We ran PBEsol+SOC on Zr3PdZn2 [P4mm] and found that its density of electronic states g(E) within roughly 0.2 eV on either side of the Fermi level is 0.735 states/eV per atom.
When Pt₇Ag [Fm3̄m] is calculated with r²SCAN, the volume per atom is 15.4 Å³/atom.
We ran rev-vdW-DF2 on MgLaZn₂In [F222] and found that its volume per atom is 22.4 Å³/atom.
When Ag2CdSiS2Se2 [Fmm2] is calculated with Hartree-Fock, the computed band gap Eg is 7.96 eV.
We ran HSE06+D3(BJ) on Te₅Se₃O₁₈ [R3] (remark: doubtful: it includes the strain energy of another functional's geometry) and found that its energy of mixing ΔE_mix (reference states: Te₄O₉ and Se₄O₉, both in space group R3̄) is -29.70 meV atom⁻¹.
We ran WC on CrRh3 [Pm-3m] and found that its net magnetization is 0.31 Bohr magnetons per atom.
We ran PBEsol+DMFT on MnGaGe [P4/nmm] (-2.4% strain applied along the [100] axis) and found that its maximum dynamically screened moment of a d shell in the paramagnetic state is 2.339 μB and its maximum instantaneous local moment of a d shell is 2.854 μB.
We ran LDA on Co₂ZrGe₂ [I4/mmm] (biaxially strained by +0.8% in the (110) plane) and found that its density of electronic states g(E) within roughly 0.2 eV on either side of the Fermi level is 0.601 states/eV per atom, its energy relative to the unstrained structure is 2.022 meV atom⁻¹ and its average in-plane stress (tensile positive) is 2.915 GPa.
When CoPd₃ [Pm3̄m] is calculated with HSE06, the lowest zone-center optical phonon frequency (negative if imaginary) is 127.4 cm⁻¹.
We ran HSE06 on TaIrGe [F-43m] and found that its computed minimum direct band gap is 2.504 eV, its orientationally averaged effective hole mass (harmonic average) is 0.610 m_e, its isotropic shear modulus μ (Hill approximation) is 92.98 GPa, its E_Hill is 244.6 GPa, its c11 is 312.1 GPa and its c12 is 174.8 GPa.
We ran HSE06 on Ca₂ScRuO₆ [Fm3̄m] (remark: not the ground state) and found that its ρ_calc is 4.389 g/cm3, its mean NN distance is 2.094 Å, its length of lattice vector a is 7.871 Å and its average of the 12 shortest interatomic distances from the Ca site is 2.783 Å.
When Ga2S2BrI [Pmm2] is calculated with HSE06+D3(BJ), the bulk elastic modulus is 31 GPa.
When HfRhCuSn [F-43m] is calculated with HISS, the bulk elastic modulus is 174 GPa.
We ran PET-OMAD-S+D3(BJ) (machine-learned potential) on ordered K₀.₅Na₀.₅CuSe [P3̄m1] (biaxially strained by -1% in the (0001) plane) and found that its volume per atom is 19.7 Å³/atom.
When YAgSSe [Cmm2] is calculated with r2SCAN+D3(BJ)-ATM, the volume per atom is 22.9 Å³/atom.
When KAgZn₃O₄ [Cm] ((010) biaxial strain, ε∥ = +2.4%, ε⊥ = 0) is calculated with HSE06 (remark: without LO-TO splitting), the ω_max(Γ) is 567 cm⁻¹.